{"formula": "RuAl2", "sg": "I4/mmm, No. 139", "case": "(100) biaxial strain, ε = +0.75%", "xc": "SG4", "volume per atom [Å³ per atom]": 13.8}